{"compound": "a free-standing (111) film of 5 cation layers cut from cubic P-43m HfO2", "system": "at -6% biaxial strain, bare, held to its symmetry", "method": "r2SCAN+rVV10", "remark": "not checked against measurements; keeps its phase only while its symmetry is held", "effective coordination number in cation layer 1, counted from the positively polarized surface": 6.5, "effective coordination number in cation layer 2, counted from the positively polarized surface": 7.0, "effective coordination number in cation layer 3, counted from the positively polarized surface": 7.0, "effective coordination number in cation layer 4, counted from the positively polarized surface": 7.0, "effective coordination number in cation layer 5, counted from the positively polarized surface": 6.7}
{"compound": "a free-standing (011) film of 8 cation layers cut from polar orthorhombic (Pca21) Hf0.5Zr0.5O2", "system": "polar axis c, Hf and Zr in alternate planes, with 5 H2O taken up on each face per 37 Å² cell", "method": "r2SCAN+rVV10", "remark": "not checked against measurements", "effective coordination number in cation layer 1, counted from the positively polarized surface": 6.6, "effective coordination number in cation layer 2, counted from the positively polarized surface": 6.9, "effective coordination number in cation layer 3, counted from the positively polarized surface": 6.5, "effective coordination number in cation layer 4, counted from the positively polarized surface": 6.5, "effective coordination number in cation layer 5, counted from the positively polarized surface": 6.4, "effective coordination number in cation layer 6, counted from the positively polarized surface": 6.6}
{"compound": "a free-standing (100) film of 6 cation layers cut from polar orthorhombic (Pca21) ZrO2", "system": "polar axis c, with 1 × (O added as a peroxide) on each face per 26 Å² cell", "method": "r2SCAN+rVV10", "remark": "not checked against measurements; it may have no barrier to the lower form; only metastable", "CN_eff (cation layer 1 from the surface, two-face average)": 5.9, "CN_eff (cation layer 2 from the surface, two-face average)": 6.2, "CN_eff (cation layer 3 from the surface, two-face average)": 6.5}